First-principles data

clean Si(001)-(2×1) surface, reaction SiH3CH3(g) → SiH2CH3* + H* (dissociative adsorption) at facing atoms of two dimer rows (bare Si and bare Si), 2.36 nm² cell / r²SCAN+rVV10 / ZPE contribution to the surface reaction barrier E<sub>a</sub>, referenced to the adsorbed reactant 0.00 eV / zero-point energy correction to the transition-state energy relative to the separated reactants 0.03 eV / ZPE shift of the initial-state adsorption energy (before reaction) 0.03 eV